DFT results

formula, space group, case, theory, remark, maximum zone-center phonon frequency (no LO-TO splitting) [cm⁻¹]
wurtz-stannite Ag2CdSiS4, -, -, r²SCAN, without LO-TO splitting, 520
RaMgPH, "P3m1, trigonal", "biaxial ε_∥ = +1%, (0001) plane", GGA-PBEsol, without LO-TO splitting, 917